First-principles data

1. AgIn3La2 in P3m1, at a pressure of 4.5 GPa: r2SCAN+SOC D(E) averaged from about 0.2 eV below to about 0.2 eV above E_F 0.160 states/eV per atom
2. CoGe4Ir3 in Pm: hybrid DFT (HSE06) (remark: doubtful: it relaxed to a cell whose proportions differ from the given one's by over 8%) calculated bandgap 0.00 eV